DFT results

Q: What does r2SCAN+rVV10 with HSE06 band edges give for Nb on As's site in monoclinic As2Se3 (P21/c) (on the 4e site with 3 Se neighbours at a mean 2.43 Å)?
A: The zero-phonon line energy E_ZPL for capture of an electron by the defect with charge +1 is 1.11 eV, the reorganisation energy λ for electron capture by a centre of charge +1 is 0.28 eV, the avg. phonon energy (e⁻ capture at q = +1) is 15 meV, the classical electron capture barrier ΔE_b (initial charge +1) is 0.63 eV and the luminescence band width at room temperature for capture of an electron by the defect with charge +1 is 0.29 eV.

Task: estimate the DD-RSH-CAM result for a Bi atom occupying an Al lattice site in zinc blende AlP.
Answer: ZPL position for hole capture by a center of charge 0 1.49 eV, relaxation energy for hole capture in charge state 0 0.23 eV, mean energy of the phonons coupled to hole capture by a centre of charge 0 43 meV, classical barrier ΔE_b for non-radiative hole capture in the 0 charge state 1.69 eV, peak photon energy emitted if hole capture by the 0 charge state is radiative 1.25 eV and 300 K emission peak width (FWHM) for capture of a VBM hole by the 0 charge state 0.28 eV

Task: estimate the hybrid DFT (HSE06) result for Ag substituting for Hf (Ag(Hf)) in ordered Hf₀.₅Zr₀.₅O₂ (P2₁) (ordered alloy).
Answer: zero-phonon line energy E_ZPL for capture of an electron by the defect with charge -2 2.88 eV, reorganisation energy λ for electron capture by a centre of charge -2 1.02 eV, avg. phonon energy (e⁻ capture at q = -2) 66 meV, HR factor S, lower limit (e⁻ capture, charge state -2) 15.6, classical electron capture barrier ΔE_b (initial charge -2) 0.84 eV and E_em (radiative e⁻ capture, initial charge -2) 1.86 eV

Task: estimate the hybrid DFT (HSE06) result for Co on Ga's site in α-Ga2O3 (R-3c) (remark: this method missed its lab check on levels).
Answer: zero-phonon line energy E_ZPL for capture of an electron by the defect with charge +1 3.47 eV, reorganisation energy λ for electron capture by a centre of charge +1 0.77 eV, avg. phonon energy (e⁻ capture at q = +1) 73 meV, HR factor S, lower limit (e⁻ capture, charge state +1) 10.5, classical electron capture barrier ΔE_b (initial charge +1) 2.36 eV and E_em (radiative e⁻ capture, initial charge +1) 2.70 eV

Q: What does hybrid DFT (HSE06) give for Ta substituting for Ga (Ta(Ga)) in luzonite Ga₀.₇₅Al₀.₂₅As (ordered alloy)?
A: The zero-phonon line energy E_ZPL for capture of an electron by the defect with charge +1 is 0.95 eV, the reorganisation energy λ for electron capture by a centre of charge +1 is 0.10 eV, the E_em (radiative e⁻ capture, initial charge +1) is 0.85 eV and the luminescence band width at room temperature for capture of an electron by the defect with charge +1 is 0.17 eV.

Task: estimate the hybrid DFT (HSE06) result for Er substituting for Li (Er(Li)) in ferroelectric LiNbO₃ (R3c).
Answer: ZPL position for hole capture by a center of charge +1 4.50 eV, relaxation energy for hole capture in charge state +1 0.49 eV, mean energy of the phonons coupled to hole capture by a centre of charge +1 58 meV, lower bound to the Huang-Rhys S factor for hole capture at a centre in charge state +1 8.4, classical barrier ΔE_b for non-radiative hole capture in the +1 charge state 8.24 eV and peak photon energy emitted if hole capture by the +1 charge state is radiative 4.01 eV

Task: estimate the r2SCAN with HSE06 band edges result for Ta substituting for In (Ta(In)) in ordered In₀.₅Al₀.₅P (P4̄m2).
Answer: ZPL position for hole capture by a center of charge 0 1.20 eV, relaxation energy for hole capture in charge state 0 0.13 eV and 300 K emission peak width (FWHM) for capture of a VBM hole by the 0 charge state 0.19 eV

Q: What does DD-RSH-CAM give for Cr on Mg's site in Mg3CdTe4 (P-43m) (an ordered alloy) (remark: this method missed its lab check on levels)?
A: The ZPL position for hole capture by a center of charge -1 is 2.55 eV, the relaxation energy for hole capture in charge state -1 is 0.20 eV, the mean energy of the phonons coupled to hole capture by a centre of charge -1 is 26 meV, the lower bound to the Huang-Rhys S factor for hole capture at a centre in charge state -1 is 7.8, the classical barrier ΔE_b for non-radiative hole capture in the -1 charge state is 6.81 eV and the peak photon energy emitted if hole capture by the -1 charge state is radiative is 2.35 eV.

Task: estimate the r2SCAN with HSE06 band edges result for Ru substituting for Al (Ru(Al)) in ordered In₀.₂₅Al₀.₇₅P (P4̄3m) (ordered alloy).
Answer: zero-phonon line energy E_ZPL for capture of an electron by the defect with charge +1 1.34 eV, reorganisation energy λ for electron capture by a centre of charge +1 0.19 eV, avg. phonon energy (e⁻ capture at q = +1) 36 meV, HR factor S, lower limit (e⁻ capture, charge state +1) 5.3, classical electron capture barrier ΔE_b (initial charge +1) 1.67 eV and luminescence band width at room temperature for capture of an electron by the defect with charge +1 0.25 eV

Q: What does r2SCAN with HSE06 band edges give for Ce substituting for Ga (Ce(Ga)) in zinc-blende GaP (F4̄3m) (remark: not checked against measurements)?
A: The zero-phonon line energy E_ZPL for capture of an electron by the defect with charge +1 is 1.71 eV, the reorganisation energy λ for electron capture by a centre of charge +1 is 0.10 eV and the luminescence band width at room temperature for capture of an electron by the defect with charge +1 is 0.17 eV.

Task: estimate the r2SCAN with HSE06 band edges result for W substituting for Zn (W(Zn)) in ordered Mg₀.₂₅Zn₀.₇₅Se (P4̄3m) (ordered alloy).
Answer: ZPL position for hole capture by a center of charge +1 1.38 eV, relaxation energy for hole capture in charge state +1 0.46 eV, mean energy of the phonons coupled to hole capture by a centre of charge +1 24 meV, lower bound to the Huang-Rhys S factor for hole capture at a centre in charge state +1 19.0, classical barrier ΔE_b for non-radiative hole capture in the +1 charge state 0.46 eV and 300 K emission peak width (FWHM) for capture of a VBM hole by the +1 charge state 0.38 eV

Task: estimate the hybrid DFT (HSE06) result for an Ar interstitial (Arᵢ) in molybdite (MoO₃) (remark: a lower state may be missing; the carriers may be the host's own; a less sure level; a charge may not be stable; this method missed its lab check on levels).
Answer: ZPL position for hole capture by a center of charge -1 3.17 eV, relaxation energy for hole capture in charge state -1 0.88 eV, mean energy of the phonons coupled to hole capture by a centre of charge -1 84 meV, lower bound to the Huang-Rhys S factor for hole capture at a centre in charge state -1 10.5, classical barrier ΔE_b for non-radiative hole capture in the -1 charge state 1.49 eV and peak photon energy emitted if hole capture by the -1 charge state is radiative 2.29 eV